Pb<sub>3</sub>SnTe<sub>4</sub> (No. 123) was studied in r²SCAN+rVV10, where its elastic stiffness C11 equals 81.5 GPa, its elastic stiffness C12 equals 49.4 GPa, its elastic stiffness C13 equals 4.1 GPa, its elastic stiffness C33 equals 127 GPa, its elastic stiffness C44 equals 15.9 GPa and its elastic stiffness C66 equals 61.6 GPa.

Within r²SCAN, Pd6Ag2Sn (C2/m) (remark: elastically unstable) is found to have an elastic stiffness C46 of 41.5 GPa.

Within r²SCAN, BaSrZn<sub>2</sub>SnSi (No. 156) is found to have an elastic stiffness C11 of 102 GPa, an elastic stiffness C12 of 24.8 GPa, an elastic stiffness C13 of 26.1 GPa, an elastic stiffness C33 of 62.8 GPa, an elastic stiffness C44 of 30.9 GPa and an elastic stiffness C14 of 2.5 GPa.

Within r²SCAN, La4Ni2Ag3 (P2/m) is found to have an elastic stiffness C11 of 79.0 GPa, an elastic stiffness C12 of 38.9 GPa, an elastic stiffness C13 of 41.4 GPa, an elastic stiffness C22 of 81.3 GPa, an elastic stiffness C23 of 46.6 GPa and an elastic stiffness C33 of 79.4 GPa.

CrO<sub>3</sub> (No. 14) was studied in r²SCAN+rVV10, where its elastic stiffness C44 equals 6.4 GPa, its elastic stiffness C55 equals 9.3 GPa, its elastic stiffness C66 equals 7.0 GPa, its elastic stiffness C15 equals -1.2 GPa, its elastic stiffness C25 equals -2.0 GPa and its elastic stiffness C35 equals 2.5 GPa.

Sr<sub>8</sub>Rh<sub>2</sub>P (No. 12) was studied in r²SCAN, where its elastic stiffness C44 equals 8.6 GPa, its elastic stiffness C55 equals 14.2 GPa, its elastic stiffness C66 equals 16.1 GPa, its elastic stiffness C15 equals -5.1 GPa, its elastic stiffness C25 equals 0.7 GPa and its elastic stiffness C35 equals 1.4 GPa.

Within r²SCAN, SrNiPdGa<sub>5</sub> (No. 44) is found to have an elastic stiffness C44 of 40.9 GPa, an elastic stiffness C55 of 35.9 GPa and an elastic stiffness C66 of 54.8 GPa.

Within r²SCAN+rVV10, Al<sub>3</sub>Te<sub>3</sub>I (No. 62) is found to have an elastic stiffness C44 of 8.8 GPa, an elastic stiffness C55 of 10.0 GPa and an elastic stiffness C66 of 9.3 GPa.

Within r²SCAN+U, spiroffite-type Co<sub>2</sub>Te<sub>3</sub>O<sub>8</sub> is found to have an elastic stiffness C46 of 0.8 GPa.

Within r²SCAN, Hf<sub>3</sub>GeC<sub>2</sub> (No. 194) is found to have an elastic stiffness C11 of 358 GPa, an elastic stiffness C12 of 96.1 GPa, an elastic stiffness C13 of 106 GPa, an elastic stiffness C33 of 333 GPa and an elastic stiffness C44 of 137 GPa.

Ca<sub>2</sub>MgZn<sub>2</sub> (No. 71) was studied in r²SCAN, where its elastic stiffness C44 equals 15.1 GPa, its elastic stiffness C55 equals 27.6 GPa and its elastic stiffness C66 equals 34.2 GPa.

Y<sub>8</sub>MgNi<sub>2</sub>Al (No. 44) was studied in r²SCAN, where its elastic stiffness C11 equals 89.9 GPa, its elastic stiffness C12 equals 36.5 GPa, its elastic stiffness C13 equals 42.9 GPa, its elastic stiffness C22 equals 87.6 GPa, its elastic stiffness C23 equals 41.3 GPa and its elastic stiffness C33 equals 86.2 GPa.

Within r²SCAN, IrZn<sub>13</sub> (No. 12) is found to have an elastic stiffness C11 of 177 GPa, an elastic stiffness C12 of 91.8 GPa, an elastic stiffness C13 of 75.6 GPa, an elastic stiffness C22 of 135 GPa, an elastic stiffness C23 of 81.4 GPa and an elastic stiffness C33 of 176 GPa.

Ba<sub>2</sub>Ni<sub>2</sub>ClF<sub>7</sub> (No. 11) was studied in r²SCAN+U, where its elastic stiffness C46 equals -3.4 GPa.

Within r²SCAN+U, Co<sub>3</sub>FeO<sub>8</sub> (No. 9) is found to have an elastic stiffness C44 of 47.6 GPa, an elastic stiffness C55 of 59.1 GPa, an elastic stiffness C66 of 96.1 GPa, an elastic stiffness C15 of 1.6 GPa, an elastic stiffness C25 of -7.6 GPa and an elastic stiffness C35 of -3.5 GPa.

K<sub>2</sub>Hg<sub>3</sub>Ge<sub>2</sub>S<sub>8</sub> (No. 41) was studied in r²SCAN+rVV10, where its elastic stiffness C44 equals 13.5 GPa, its elastic stiffness C55 equals 13.2 GPa and its elastic stiffness C66 equals 12.6 GPa.

Ca2Cu2Ag (P4/mbm) was studied in r²SCAN, where its elastic stiffness C11 equals 60.8 GPa, its elastic stiffness C12 equals 43.3 GPa, its elastic stiffness C13 equals 42.4 GPa, its elastic stiffness C33 equals 64.4 GPa, its elastic stiffness C44 equals 28.2 GPa and its elastic stiffness C66 equals 22.5 GPa.

K4Ge(P2S6)2 (C2/c) was studied in r²SCAN+rVV10, where its elastic stiffness C44 equals 7.0 GPa, its elastic stiffness C55 equals 12.3 GPa, its elastic stiffness C66 equals 5.9 GPa, its elastic stiffness C15 equals 0.7 GPa, its elastic stiffness C25 equals 2.4 GPa and its elastic stiffness C35 equals 1.9 GPa.

RbB<sub>3</sub>N<sub>2</sub>H<sub>12</sub> (No. 14) was studied in r²SCAN, where its elastic stiffness C44 equals 4.8 GPa, its elastic stiffness C55 equals 5.7 GPa, its elastic stiffness C66 equals 8.1 GPa, its elastic stiffness C15 equals 3.8 GPa, its elastic stiffness C25 equals 1.8 GPa and its elastic stiffness C35 equals 0.4 GPa.

Within r²SCAN, Ta<sub>4</sub>NbMo (No. 12) is found to have an elastic stiffness C11 of 299 GPa, an elastic stiffness C12 of 166 GPa, an elastic stiffness C13 of 159 GPa, an elastic stiffness C22 of 305 GPa, an elastic stiffness C23 of 155 GPa and an elastic stiffness C33 of 298 GPa.

CCePRu2 (Cmcm, no. 63) was studied in r²SCAN, where its elastic stiffness C11 equals 266 GPa, its elastic stiffness C12 equals 133 GPa, its elastic stiffness C13 equals 120 GPa, its elastic stiffness C22 equals 380 GPa, its elastic stiffness C23 equals 126 GPa and its elastic stiffness C33 equals 312 GPa.

YCo4Al (P-6m2) was studied in r²SCAN, where its elastic stiffness C11 equals 201 GPa, its elastic stiffness C12 equals 101 GPa, its elastic stiffness C13 equals 90.6 GPa, its elastic stiffness C33 equals 255 GPa and its elastic stiffness C44 equals 69.5 GPa.

Ni(UO2)2(PO4)2·12H2O (P-1) was studied in r²SCAN+U+rVV10, where its elastic stiffness C45 equals 0.7 GPa, its elastic stiffness C46 equals -1.7 GPa and its elastic stiffness C56 equals 0.7 GPa.

litidionite (KNaCuSi<sub>4</sub>O<sub>10</sub>) was studied in r²SCAN, where its elastic stiffness C11 equals 177 GPa, its elastic stiffness C12 equals 30.2 GPa, its elastic stiffness C13 equals 37.0 GPa, its elastic stiffness C22 equals 48.6 GPa, its elastic stiffness C23 equals 24.7 GPa and its elastic stiffness C33 equals 149 GPa.

Within r²SCAN, ScPt<sub>9</sub>Al<sub>2</sub> (No. 123) is found to have an elastic stiffness C11 of 331 GPa, an elastic stiffness C12 of 190 GPa, an elastic stiffness C13 of 190 GPa, an elastic stiffness C33 of 336 GPa, an elastic stiffness C44 of 116 GPa and an elastic stiffness C66 of 115 GPa.

Within r²SCAN, Sc<sub>2</sub>Zn<sub>6</sub>Si<sub>3</sub> (No. 189) is found to have an elastic stiffness C11 of 174 GPa, an elastic stiffness C12 of 68.3 GPa, an elastic stiffness C13 of 51.9 GPa, an elastic stiffness C33 of 179 GPa and an elastic stiffness C44 of 50.1 GPa.

Within r²SCAN, LaSbO (No. 12) (remark: elastically unstable) is found to have an elastic stiffness C44 of -2.8 GPa, an elastic stiffness C55 of 11.7 GPa, an elastic stiffness C66 of 19.4 GPa, an elastic stiffness C15 of 2.5 GPa, an elastic stiffness C25 of -2.9 GPa and an elastic stiffness C35 of -5.1 GPa.

Y<sub>2</sub>ZnAl<sub>2</sub> (No. 12) was studied in r²SCAN, where its elastic stiffness C44 equals 68.1 GPa, its elastic stiffness C55 equals 45.5 GPa, its elastic stiffness C66 equals 55.3 GPa, its elastic stiffness C15 equals 4.4 GPa, its elastic stiffness C25 equals 0.1 GPa and its elastic stiffness C35 equals 2.1 GPa.

Within r²SCAN, Sc<sub>2</sub>HfC<sub>2</sub> (No. 166) (remark: elastically unstable) is found to have an elastic stiffness C11 of 288 GPa, an elastic stiffness C12 of 69.5 GPa, an elastic stiffness C13 of 20.4 GPa, an elastic stiffness C33 of 178 GPa, an elastic stiffness C44 of -7.7 GPa and an elastic stiffness C14 of -3.3 GPa.

Within r²SCAN, Ti<sub>3</sub>Fe<sub>3</sub>Ge<sub>2</sub>Si (No. 189) is found to have an elastic stiffness C11 of 266 GPa, an elastic stiffness C12 of 81.1 GPa, an elastic stiffness C13 of 114 GPa, an elastic stiffness C33 of 192 GPa and an elastic stiffness C44 of 129 GPa.

parafransoletite (Ca<sub>3</sub>Be<sub>2</sub>(HPO<sub>4</sub>)<sub>2</sub>(PO<sub>4</sub>)<sub>2</sub>·4H<sub>2</sub>O) was studied in r²SCAN, where its elastic stiffness C44 equals 40.0 GPa, its elastic stiffness C55 equals 43.5 GPa, its elastic stiffness C66 equals 49.3 GPa, its elastic stiffness C14 equals -0.2 GPa, its elastic stiffness C15 equals -2.8 GPa and its elastic stiffness C16 equals -4.7 GPa.

Pr<sub>2</sub>InGe<sub>2</sub> (No. 127) was studied in r²SCAN, where its elastic stiffness C11 equals 90.4 GPa, its elastic stiffness C12 equals 43.0 GPa, its elastic stiffness C13 equals 52.6 GPa, its elastic stiffness C33 equals 125 GPa, its elastic stiffness C44 equals 53.5 GPa and its elastic stiffness C66 equals 35.1 GPa.